Computed values

[DFT (PBEsol)] Zn-Ti co-doped wurtzite GaN with 8.33% Zn and 8.33% Ti on the cation sites, film orientation (0001), 0% biaxial strain, Ga₄₀Zn₄Ti₄N₄₈ simulation cell, one quasi-random structure (remark: the same calculation in r2SCAN+rVV10 missed its lab check): high-frequency relative permittivity ε∞ perpendicular to c = 6.29, high-frequency relative permittivity ε∞ along c = 6.67
[r2SCAN+rVV10] polar orthorhombic (Pca21) Hf0.5Zr0.5O2 with Ce on 9.38% of the cation sites, stress-free, one quasi-random Zr15Hf14Ce3O64 cell: effective CN of Ce = 6.7, average bond length lav of Ce = 2.267 Å, effective CN of Hf = 6.8, average bond length lav of Hf = 2.136 Å, effective CN of Zr = 6.7, average bond length lav of Zr = 2.148 Å